- gaseous S(OH)(OtBu), name: (tert-butoxo)(hydroxo)sulfur: binary-encounter-Bethe (BEB) theory on Hartree-Fock orbitals with an ωB97M-V threshold (remark: this method missed its lab check) maximum total electron-impact ionization cross section 16.6 Å²
- reaction of 5 Ti(C6H6)2(g) with 3 SiH3N(CH3)2(g) to give Ti5Si3(s), 10 C6H6(g), 3 CH3NCH2(g) and 6 H2(g): ωB97M-V with measured sublimation enthalpies and rev-vdW-DF2's formation energy of the solid (remark: this method missed its lab check) change in enthalpy on reaction, ΔH, at 298 K -6.52 eV
- pristine (0001) facet of Ti, ordered monolayer of the phosphonic acid C12H27O3P (R-PO(OH)2 → RPO3H* + ½ H2, R = dodecyl), 3.85 molecules per nm², 2 per cell: r2SCAN+rVV10 on rev-vdW-DF2 geometries (remark: this kind of calculation missed its lab check; r2SCAN+rVV10's magnetism here may be an artefact; such changes were mostly too negative; a packing that reacted further is lower, so the layer may not last; without spin, though the layer may be magnetic) overlayer-induced change in work function ΔW -2.32 eV
- gaseous MnCp(CO)(PH3)⁻, doublet, anion of: carbonyl(cyclopentadienyl)(phosphine)manganese: B2GP-PLYP-D3(BJ)//ωB97X-D3(BJ) (remark: the quartet is spin-contaminated, so the true gap may differ much; spin-contaminated) electronic energy of the quartet relative to the doublet 0.97 eV
- reaction Ru(C6H6)(chd)* → Ru(cyclo[CCHCHCHCHCH])(chd)* + H* on Ru(10-15), chd: 1,3-cyclohexadiene: RPBE//rev-vdW-DF2 (remark: an adsorbate's ring lies on the surface, and has nearly left its metal) forward activation barrier from the adsorbed reactant 0.28 eV
- Ag/Cu(100) (single adatom, 1.5% biaxial compression): RPBE (remark: not checked against measurements) lowest-barrier direction's hop activation energy 0.317 eV
- (101)-oriented α-cristobalite SiO2 with surface fluorine at an areal density of 4.9 × 10¹⁴ cm⁻², recoil ejection of SiF from the surface, kick 50° from the outward normal at a random open azimuth to the group SiF as a whole, which has 3 Si-O bonds to the surface and whose Si lies 1.45 Å below the highest atom, 1.63 nm² cell at 0 K, one trajectory after a recoil of 29.55 eV: r2SCAN molecular dynamics backward pull on the SiF unit 90.76 fs into the trajectory 0.32 eV/Å
- gaseous La(OEt)2, name: diethoxolanthanum: ωB97M-V//ωB97X-D3(BJ) (remark: not checked against measurements) adiabatic ionisation potential (AIP) 4.67 eV